{"compound": "Sr2AgGa", "space_group": "Amm2", "method": "BLYP", "calculated band gap Eg [eV]": 0.00}
{"compound": "As3 S6 Sc1", "space_group": "No. 11", "system": "P atom occupying a S lattice site (site 2 of 6), on 1 of 24 sublattice sites", "method": "r2SCAN+D3(BJ)-ATM", "net spin magnetic moment per cell [μB]": 1, "maximum atom-resolved spin moment [μB]": 0.398}
{"compound": "HfNiAuAl", "space_group": "P-3m1", "method": "MACE-MPA-0 (machine-learned potential)", "bulk elastic modulus [GPa]": 156}
{"compound": "dimagnesium silicate (Mg2SiO4)", "space_group": "No. 164", "system": "Hf atom occupying a Mg lattice site (site 2 of 2), on 1 of 12 sublattice sites", "method": "DFT-HSE06", "lattice parameter a [Å]": 6.013, "c [Å]": 4.814, "average bond length at the dopant site (6 nearest neighbors) [Å]": 2.200, "per-atom volume change ΔV/V0 [%]": 3.921}
{"compound": "Au1 Ga1 Mg6", "space_group": "No. 139", "method": "PET-MAD-S 1.6 (machine-learned potential)", "frequency of the lowest Γ-point optical mode (negative values denote imaginary frequencies) [1/cm]": -41.42}
{"compound": "Ca2ZrO4", "space_group": "Pbam", "system": "P substituting for O (5-fold site), 1 in 16", "method": "DD-PBE0", "calculated ε(lowest unoccupied) − ε(highest occupied) [eV]": 2.321, "net spin magnetic moment per cell [μB]": 1, "maximum atom-resolved spin moment [μB]": 0.523}
{"compound": "Y2Pd5PtSi", "space_group": "Cm", "method": "DFT-r2SCAN", "calculated density [g cm⁻³]": 9.822, "mean nearest-neighbour distance [Å]": 2.493, "lattice parameter a [Å]": 9.837, "b-axis lattice constant [Å]": 5.688, "c [Å]": 6.506, "β (conventional cell) [degrees]": 119.9}
{"compound": "Hf3 Se2", "space_group": "No. 139", "method": "rVV10", "V/N [A^3/atom]": 22.0}
{"compound": "Ag1 Pt1", "space_group": "No. 129", "method": "CHGNet 0.3.0 (machine-learned potential)", "V/N [A^3/atom]": 16.7}
{"compound": "Co8 Ga1 Mn4 Si3", "space_group": "No. 166", "method": "DFT-PBEsol", "DOS within ~0.4 eV of EF [states/eV per atom]": 0.405, "degree of spin polarisation around EF [%]": 71.93, "maximum atom-resolved spin moment [μB]": 2.840}
{"compound": "Rh2 Sn1 Y3(101) surface", "space_group": "No. 123", "system": "d_slab = 9.7 Å", "method": "mBEEF", "remark": "doubtful: it includes the strain energy of another functional's geometry", "γ_surf [J/m^2]": 1.31}
{"compound": "LiAlS2", "space_group": "I-42d", "method": "BEEF-vdW", "me* [mₑ]": 0.45}
{"compound": "Ca1 Cl6 In2 Pb1", "space_group": "No. 146", "system": "neutral interstitial In, 30-site supercell, all Δμ = 0 relative to the elemental phases", "method": "OFR2", "remark": "doubtful: it includes the strain energy of another functional's geometry", "E_f [eV]": 1.07}
{"compound": "Ag5 Sc4 Zr1", "space_group": "No. 123", "method": "DFT-HSE06", "DOS within ~0.2 eV of EF [states/eV per atom]": 0.679}
{"compound": "Ca1 Ga1 Rh2 Si1(100) surface", "space_group": "No. 107", "system": "d_slab = 8.2 Å", "method": "DFT-r2SCAN", "mean nearest-neighbour distance [Å]": 2.498, "film thickness t from the outermost nuclear positions [Å]": 6.473, "shortest interatomic distance [Å]": 2.282}
{"compound": "Lu2ZnO4", "space_group": "C2/m", "system": "neutral O vacancy (site 3 of 4), 28-atom cell, from the pure elements", "method": "DFT-r2SCAN", "E_f [eV]": 4.80}
{"compound": "Ni1 Sn3(0001) surface", "space_group": "No. 176", "system": "d_slab = 7.9 Å", "method": "DFT-HSE06", "remark": "doubtful: it includes the strain energy of another functional's geometry", "γ_surf [J/m^2]": 0.59}
{"compound": "Ba2 O9 V5", "space_group": "No. 123", "system": "neutral O-site vacancy (site 4 of 4), 32-site supercell, all Δμ = 0 relative to the elemental phases", "method": "DFT-r2SCAN", "remark": "doubtful", "E_f [eV]": 5.30}
{"compound": "As1 F1 Mg1 O4 Pb1", "space_group": "No. 15", "method": "HSE03", "calculated band gap Eg [eV]": 4.50}
{"compound": "Ga1 Ge2 Ir1(110) surface", "space_group": "No. 63", "system": "d_slab = 10.7 Å", "method": "DFT-PBEsol", "DOS within ~0.2 eV of EF [states/eV per atom]": 0.311}
{"compound": "B1 Fe2 Si1 Y1(100) surface", "space_group": "No. 107", "system": "d_slab = 5.6 Å", "method": "DFT-HSE06", "remark": "doubtful", "degree of spin polarisation around EF [%]": 11.90}
{"compound": "As5 Ga1 In4", "space_group": "No. 82", "method": "DFT-PBEsol", "G_Hill [GPa]": 28.80, "VRH Young's modulus [GPa]": 74.15, "elastic stiffness coefficient c11 [GPa]": 90.19, "elastic stiffness coefficient c12 [GPa]": 38.53, "elastic stiffness coefficient c13 [GPa]": 45.35, "elastic stiffness coefficient c33 [GPa]": 83.66}
{"compound": "Cd3 Hg2 Se5", "space_group": "No. 8", "system": "P atom occupying a Se lattice site (site 3 of 5), on 1 of 15 sublattice sites", "method": "DFT-r2SCAN", "substitutional energy [eV]": 2.01}
{"compound": "Ta7Nb", "space_group": "I4/mmm", "system": "(100) surface, 4.6 Å film", "method": "DFT-HSE06", "calculated band gap Eg [eV]": 0.00}
{"compound": "Pb5 Se2 Te3(11-20) surface", "space_group": "No. 166", "system": "d_slab = 4.5 Å", "method": "r2SCAN+rVV10", "valence band maximum below the vacuum level [eV]": 4.88}
{"compound": "Al4 As1 In1 P1 Sb3", "space_group": "No. 8", "method": "DFT-HSE06", "calculated band gap Eg [eV]": 1.41}
{"compound": "NbRu5NiAl5", "space_group": "I-4m2", "method": "DFT-r2SCAN", "DOS within ~0.4 eV of EF [states/eV per atom]": 0.422}
{"compound": "Ag2 Cs2 Hf1 Se4", "space_group": "No. 21", "system": "Nb atom occupying a Hf lattice site, on 1 of 4 sublattice sites", "method": "DFT-HSE06", "calculated maximum gap around the Fermi energy [eV]": 1.365, "calculated ε(lowest unoccupied) − ε(highest occupied) [eV]": 1.255, "net spin magnetic moment per cell [μB]": 1, "maximum atom-resolved spin moment [μB]": 0.720}
{"compound": "wurtzite SiGe", "method": "DFT-r2SCAN", "G_Hill [GPa]": 63.79, "VRH Young's modulus [GPa]": 152.8, "elastic stiffness coefficient c11 [GPa]": 179.9, "elastic stiffness coefficient c12 [GPa]": 44.51, "elastic stiffness coefficient c13 [GPa]": 25.93, "elastic stiffness coefficient c33 [GPa]": 206.5}
{"compound": "Ag3Al", "space_group": "P-6m2", "system": "(11-20) surface, 5.8 Å film", "method": "HISS", "remark": "doubtful", "DOS within ~0.2 eV of EF [states/eV per atom]": 0.262}
{"compound": "As3 Ga1 In3 P1", "space_group": "No. 1", "system": "neutral In-site vacancy (next to 2 As and 2 P), 32-site supercell, all Δμ = 0 relative to the elemental phases", "method": "DFT-PBEsol", "E_f [eV]": 3.57}
{"compound": "rock-salt TiC", "space_group": "Fm-3m", "method": "optB88-vdW", "DOS within ~0.4 eV of EF [states/eV per atom]": 0.149}